First-principles data

r²SCAN run on amorphous InGaZnO₄ with a low mass density of 5.24 g cm⁻³, O atom (bonded to 2 Ga and 1 Zn; 3.81 Å from the defect) at an O vacancy (charge +2; the missing O was bonded to 1 In, 1 Ga and 1 Zn; nearest metals In at 2.5 Å, Zn at 2.7 Å, Ga at 2.8 Å, Zn at 3.0 Å and In at 3.1 Å) (remark: not checked against measurements; a learned potential made the glass; without the cell's charged background, about 0.2 eV higher per unit of positive charge; with the core hole its sign may differ) finished: initial-state O 1s binding energy relative to the average for oxygen in the defect-free film = 0.44 eV, ΔEB(O 1s, initial state) with respect to the same site in the defect-free cell = 0.02 eV